Computed values

H interface diffusion at the Cu(111) ∥ TaN(0001) CSL interface (WC-type TaN, N termination), matched at 4:3 surface cells, rotated by 30°, TaN strained by -0.6% and -0.6% by PBEsol (remark: the same calculation in r2SCAN missed its lab check; an idealized interface) => activation energy for migration of interstitial H along [-101] 0.39 eV, activation energy for migration of interstitial H along [1-21] 0.39 eV
H diffusion along the Σ3 (111)[1-10] symmetric tilt grain boundary in fcc Cu by RPBE (remark: the same calculation in r2SCAN missed its lab check) => activation energy for migration of interstitial H along [1-10] 0.31 eV, activation energy for migration of interstitial H along [11-2] 0.31 eV